Computed values

V2Ni in I4/mmm | HSE12s | density of electronic states g(E) within roughly 0.2 eV on either side of the Fermi level 1.245 states/eV per atom | average v_F 2.814 10⁵ m/s
Li3Cu3P2S8 in P1 | HSE06 | D_calc 2.974 g/cm3 | mean nearest-neighbour (NN) spacing 2.163 Å | a 6.101 Å | b 6.324 Å | lattice parameter c 7.669 Å | average nearest-neighbor distance at the 4-coordinate Li site 2.450 Å
C18H8S4 in P21/c | TASK | electron effective mass m* 2.56 m_0
NbMoCo10 in R-3 | PBEsol | density of electronic states g(E) within roughly 0.4 eV on either side of the Fermi level 1.266 states/eV per atom | spin polarisation near the Fermi level -30.39 % | largest atomic spin magnetic moment 1.140 μ_B
Be2SnPbAs4 in I-4, at a pressure of 4 GPa | r2SCAN | V/N 22 Å³ per atom
BaTiAs2 in P63/mmc | LDA (remark: doubtful: it includes the strain energy of another functional's geometry) | formation energy -1.0 eV/atom
C3H9In in P42/n, at 3 GPa | rVV10 (remark: doubtful) | electron effective mass m* 1.00 m_0
Sn4HgSe5 in I4/mmm | PET-OMat-S (machine-learned potential) | Hill-averaged shear modulus G_H 18.00 GPa | aggregate Young's modulus Y (VRH) 47.60 GPa | stiffness matrix element C11 77.23 GPa | stiffness matrix element C12 47.47 GPa | stiffness matrix element C13 20.73 GPa | stiffness matrix element C33 74.70 GPa
Al2Co5Ni in I4/mmm | EAM (force field) (remark: without LO-TO splitting) | top zone-centre optical mode 343 1/cm
Au2AlFeO4 in R-3m | HSE06 (remark: doubtful) | computed energy gap 1.0 eV
K2LiScBr6 in I4/m | PET-OMat-S (machine-learned potential) | formation energy -1.8 eV/atom
CrC2 in P6/mmm, keeping the CrB2 lattice | PBEsol+DMFT | computed energy gap 0.0 eV
C4H6N2Te2Ge in Pmmn | HSE06+D3(BJ) | computed energy gap 3.6 eV
Mn5Co3B8 in Cm | r2SCAN | spin polarisation near the Fermi level -37.97 % | largest atomic spin magnetic moment 2.402 μ_B
Hf3PtSe8 in P-3m1, (0001) in-plane biaxial strain of -4.5% | r²SCAN+rVV10 (remark: doubtful: the gap is so narrow that the bands may be crossed or inverted) | computed energy gap 0.1 eV
TaMo3 in Immm | PBEsol+DMFT | highest long-lived on-site d-electron moment in the paramagnetic (PM) phase 0.083 μ_B | instantaneous d-shell moment (maximum over sites) 1.756 μ_B | quasiparticle mass enhancement 1.075